DFT results

Q: What does r2SCAN on HSE06 geometries give for an Ir_Ga center in wurtzite gallium nitride (charge -1, spin 3/2, about C3v symmetry, nucleus: Ga with 4 N at 1.93 to 1.95 Å, 6.38 Å from the atom with the most spin, mean of 6 alike) (remark: the sign means little, as η is near 1)?
A: The nuclear quadrupole coupling constant (NQCC) of gallium-69 is -3.91 MHz.

Task: estimate the r2SCAN on HSE06 geometries result for N on O's site next to interstitial Li in beta-Ga2O3 in C2/m (charge +1, spin 1/2, on the O site with 3 Ga at a mean 1.87 Å, about C1 symmetry, nucleus: Ga with 3 O at 1.84 to 1.87 Å and 1 N at 1.89 Å, 1.89 Å from the atom with the most spin).
Answer: nuclear quadrupole coupling constant (NQCC) of gallium-69 15.1 MHz and N↑ − N↓ in the atom's Voronoi cell -0.003 electrons